DFT results

Compound	Space group	System	Theory	Remark	Volume [Å³ per atom]
Bi2 Cu1 K1 O2 Se2	P-4m2, tetragonal	-	MACE-MPA-0 (machine-learned potential)	-	20.6
CoPtPdSi3 (cobalt platinum palladium silicide)	P4mm, tetragonal	under an applied pressure of 20 GPa	MACE-MPA-0 (machine-learned potential)	doubtful: it relaxed to a cell whose proportions differ from the given one's by over 8%	12.1
Cd4Zn4Se7Te	P3m1	-	r2SCAN	-	26.5
ordered MgS0.2Se0.8	Immm, orthorhombic	-	MS2	-	19.7
intermetallic Pt3Ag7	C2/m, monoclinic	under biaxial strain of +1.5% in the (001) plane	PBEsol	-	16.2
ScRe5	C2/m	-	PBEsol	-	15.1
TaNbC2	P-6m2	at 20 GPa	r2SCAN	-	10.6
intermetallic Nb3Ru5Ni4	Pmmm, orthorhombic	under biaxial strain of -2% in the (100) plane	r2SCAN+rVV10+SOC	-	13.1
O5 Pr2 S2 Zr2	I4/mmm, tetragonal	under an applied pressure of 10 GPa	PBEsol	-	15.9
Cd4Se3Te	Cm	-	Stillinger-Weber (force field)	-	29.2
ordered Hf0.5Zr0.5Ta0.5Nb0.5Sn	C2, monoclinic	-	PET-OMAD-S (machine-learned potential)	-	20.6
C4H5NO4Se	P-1	+1.6% uniaxial strain along [010]	HSE06+D3(BJ)	-	10.7
intermetallic TaPb2	Fddd, orthorhombic	-	r2SCAN	-	24.2
ordered Mg0.8Zn0.2S	R3m, rhombohedral	uniaxial strain ε = +1.5% along [11-20]	PBEsol	-	21.9
Ge4Se3Te	Pm	+0.8% uniaxial strain along [010]	r2SCAN+rVV10	-	24.9
intermetallic FeZn2Al6	P-62m, hexagonal	-	r2SCAN	-	14.5